First-principles data

With PET-OMat-S (machine-learned potential), we obtain for Hg3Sn2S2Te3 [R3m] a volume of 27.3 Å³ per atom.
With PET-OMat-S (machine-learned potential), we obtain for Ba2CoAl [R3m] a volume of 35.3 Å³ per atom.
With SevenNet-l3i5+D3(BJ) (machine-learned potential), we obtain for CsTaSb2O8 [C2/m] a volume of 19.7 Å³ per atom.
Calculations on YB6 [Pm-3m] (+1% (110) biaxial strain) with GGA-PBEsol yield a volume of 9.8 Å³ per atom.